First-principles data

Formula, Space group, Case, Theory, Remark, Formation energy E_f [eV]
Hf3Zr2S6Te4, P1, "neutral S vacancy (site 4 of 6), 30-atom cell, from the pure elements", optB88-vdW, doubtful: it includes the strain energy of another functional's geometry, 4.06
V5Mo4, I4/mmm, "neutral N in an interstitial position, 27-atom supercell, Mo-rich conditions", HSE06, doubtful: it includes the strain energy of another functional's geometry, -2.72
Sr2Pd4Sn3As, P-4m2, "neutral Sn vacancy (5-fold site), 30-atom cell, from the pure elements", HSE06, doubtful: it includes the strain energy of another functional's geometry, 1.77
Ag9Zn2Al, P4/mmm, "neutral Zn antisite on the Ag site (site 2 of 4), relative to the pure elements, supercell of 24 atoms", SevenNet-0 (machine-learned potential), -, -0.09
Hf3ZrIn3, P63/m, "neutral native Zr interstitial, relative to the pure elements, supercell of 28 atoms", PET-MAD-S 1.6 (machine-learned potential), -, 3.54
Ta4Nb, I4/m, "neutral Nb monovacancy, 25-atom supercell, Nb-rich conditions", PET-MAD-S 1.6 (machine-learned potential), -, 2.80
Pt6AuGa, P4/mmm, "neutral Pt monovacancy (next to 4 Au and 8 Pt), relative to the pure elements, supercell of 32 atoms", HSE06, doubtful: it includes the strain energy of another functional's geometry, 1.27
Si5GeSn4, I-4m2, "neutral Si monovacancy (site 1 of 3), relative to the pure elements, supercell of 30 atoms", HSE06, doubtful: it includes the strain energy of another functional's geometry, 2.30
La2Pt4GeSi3, P-4m2, "neutral N in an interstitial position, relative to the pure elements, supercell of 30 atoms", PBEsol, -, 0.50
Ti2MnPt2CuAl2, P-4m2, "neutral Cu monovacancy, relative to the pure elements, supercell of 32 atoms", r2SCAN+SOC, -, -0.08
Ca2SnS4, Ama2, "neutral Sn antisite on the Ca site (5-fold site), relative to the pure elements, supercell of 28 atoms", HSE06, -, 3.95
CaRhN, P42/mmc, "neutral Rh monovacancy, relative to the pure elements, supercell of 24 atoms", PBEsol, -, 2.12
YHfGe, P4/nmm, "neutral Y antisite on the Hf site, relative to the pure elements, supercell of 24 atoms", optB86b-vdW, doubtful: it includes the strain energy of another functional's geometry, 0.36
SnSi3, Pmmn, "neutral Si antisite on the Sn site, 32-atom supercell, Sn-rich conditions", HSE06, doubtful: it includes the strain energy of another functional's geometry, -0.25
Ba6Ag5Ga, C2/m, "neutral Ag monovacancy (site 1 of 3), relative to the pure elements, supercell of 24 atoms", PET-OMat-S (machine-learned potential), -, 0.49
RbBaHgBi, F-43m, "neutral Ba antisite on the Rb site, relative to the pure elements, supercell of 32 atoms", SOGGA11, doubtful, -1.05
GeSi8C, Cm, "neutral C monovacancy, relative to the pure elements, supercell of 60 atoms", PBEsol, -, 0.70
BaMg2AgIn, I4mm, "neutral In monovacancy, relative to the pure elements, supercell of 45 atoms", r2SCAN, -, 0.94
Hf4Zr3C2N5, P1, "neutral Zr monovacancy (site 1 of 3), relative to the pure elements, supercell of 42 atoms", HSE06, doubtful: it includes the strain energy of another functional's geometry, 2.81
Cd6SSe3Te2, Cm, "neutral F interstitial, 24-atom cell, from the pure elements", r2SCAN, -, -1.91
CsMgBr3, P63/mmc, "neutral Mg monovacancy, relative to the pure elements, supercell of 30 atoms", HSE06, doubtful: it includes the strain energy of another functional's geometry, 7.62
TaRu5Al4, P-1, "neutral Ru monovacancy (next to 6 Al, 6 Ru and 2 Ta), relative to the pure elements, supercell of 30 atoms", HSE06, doubtful: it includes the strain energy of another functional's geometry, 2.59
WSeTe, Pmmn, "neutral Se antisite on the Te site, relative to the pure elements, supercell of 24 atoms", LDA, -, -0.72
Ti3CrC4, R-3m, "neutral C monovacancy (next to 6 Ti), relative to the pure elements, supercell of 32 atoms", r2SCAN, -, 1.22
Ba2SiSSe3, P21/m, "neutral Se monovacancy (site 2 of 2), relative to the pure elements, supercell of 28 atoms", r2SCAN, -, 2.64
In2AsSb, Pm, "neutral In monovacancy (site 6 of 6), relative to the pure elements, supercell of 24 atoms", MACE-MPA-0 (machine-learned potential), -, 1.89
Hf2CN, R3m, "neutral C vacancy, 28-atom cell, from the pure elements", MACE-MPA-0 (machine-learned potential), -, 1.59
YCr4Cu3O12, Im-3, "neutral Cr monovacancy, relative to the pure elements, supercell of 40 atoms", r2SCAN, doubtful, 7.88
RbMg4Sb3, P4/mmm, "neutral Sb monovacancy (4-fold site), relative to the pure elements, supercell of 32 atoms", PBEsol, -, 2.56
VW2B2, P4/mbm, "neutral H in an interstitial position, relative to the pure elements, supercell of 30 atoms", PBEsol, -, 0.70
BaCaPd10, Pmmm, "neutral Pd monovacancy (site 4 of 5), relative to the pure elements, supercell of 24 atoms", MACE-MPA-0 (machine-learned potential), -, 0.72
SnMoTe4, P-6m2, "neutral Te antisite on the Sn site, relative to the pure elements, supercell of 24 atoms", MS-PBEl, doubtful: it includes the strain energy of another functional's geometry, 0.31